First-principles data

At the LDA level, Ag2TlNbO4 (space group I-42m) shows an electron effective mass of 0.60 m0.
According to LAK, Br2GeLa2 (space group P-3m1, trigonal) has an electron effective mass of 0.39 m0.
According to PBEsol, hexagonal diamond Si (remark: doubtful: the gap is so narrow that the bands may be inverted) has an electron effective mass of 0.27 m0. As measured, Si (phase not stated) has an electron mass of 0.19 m_e (light electrons (smaller of two masses)).
According to r²SCAN, Rb2Se5 (space group C2/m, monoclinic) (using the K2Se5 cell parameters) has an electron effective mass of 0.50 m0.
According to LDA, a sheet of ordered MoSSe0.5Te0.5 (in-plane εxx = εyy = +0.8%) has an electron effective mass of 0.54 m0.
According to AM05, GeSiO4 (space group P-421m) (+1.6% biaxial strain in the (001) plane, other dimensions held) has an electron effective mass of 0.34 m0.
At the r²SCAN level, Cd2PbSSe2 (space group Cm, monoclinic) shows an electron effective mass of 0.72 m0.
At the BEEF-vdW level, LiPAsN (space group I212121) shows an electron effective mass of 0.42 m0.
At the PBEsol level, BaNa2Nb2O7 (space group I4/mmm, tetragonal) shows an electron effective mass of 0.42 m0.
According to rev-vdW-DF2, Bi2Ge3O9 (space group P63/m, hexagonal) (ε_biax = -3.6% in the (11-20) plane) has an electron effective mass of 0.97 m0.
At the HLE17 level, Ge4H6Cl10Si4 (space group P-1) (remark: doubtful) shows an electron effective mass of 2.88 m0.
According to TM, Mg2PbCl6 (space group P-31m) (+3% biaxial strain in the (0001) plane, other dimensions held) (remark: doubtful) has an electron effective mass of 0.80 m0.
At the SCAN+rVV10 level, Al5AsGaP5 (space group Pmm2, orthorhombic) (+4.5% [001]/[010] shear strain) shows an electron effective mass of 0.32 m0.
At the optPBE-vdW level, PbZrO3 (space group Pbam) (+3% biaxial strain in the (001) plane) shows an electron effective mass of 0.40 m0.
At the r2SCAN+rVV10 level, C6H8Cl2N2Ni (space group P2/c, monoclinic) shows an electron effective mass of 2.20 m0.
According to HSE06, Cl6HfKRb (space group I-4, tetragonal) (remark: doubtful) has an electron effective mass of 2.29 m0.
According to mBEEF, Cs6OSe2 (space group P-3m1, trigonal) (pressurized to 1.5 GPa) has an electron effective mass of 0.52 m0.
According to r²SCAN, MoO4Sr (space group I41/a, tetragonal) (pressurized to 16 GPa) (remark: doubtful) has an electron effective mass of 3.18 m0.
According to PBEsol, ordered Hg0.2Mg0.8S (space group I-4, tetragonal) has an electron effective mass of 0.26 m0.
At the r²SCAN level, NaPRb2 (space group P63/mmc, hexagonal) shows an electron effective mass of 0.17 m0.
At the rVV10 level, S2W (space group P-6m2, hexagonal) (pressurized to 4.5 GPa) shows an electron effective mass of 0.55 m0.
According to EV93, F5Nb (space group P4/n, tetragonal) (pressurized to 4.5 GPa) has an electron effective mass of 2.92 m0.
At the PBEsol+SOC level, H6IrLa (space group R-3m, rhombohedral) shows an electron effective mass of 0.56 m0.
According to optPBE-vdW, CSe2 (space group P42/mnm) (remark: doubtful) has an electron effective mass of 1.16 m0.
At the HSE06 level, Cl4InNa2Tl (space group Imma, orthorhombic) (using the Na2TlInBr4 cell parameters) shows an electron effective mass of 0.63 m0.
At the HSE06 level, LiGaS2 (space group I-42d) shows an electron effective mass of 0.35 m0.
At the LAK level, a sheet of Sb3ScSe4Te2 shows an electron effective mass of 0.23 m0.
At the r²SCAN level, Li2O6SiW (space group R3, rhombohedral) shows an electron effective mass of 1.45 m0.
At the LDA level, F3O3TeTl3 (space group R3, rhombohedral) shows an electron effective mass of 0.75 m0.
At the HSE06+D3 level, C2HgN2 (space group I-42d, tetragonal) (pressurized to 2 GPa) shows an electron effective mass of 1.47 m0.
According to r2SCAN+D3(BJ), C3H5N9 (space group P-1) (-2% biaxial strain in the (001) plane) has an electron effective mass of 2.30 m0.
According to PBEsol+D3(BJ), CaBeAsH (space group P3m1) has an electron effective mass of 0.66 m0.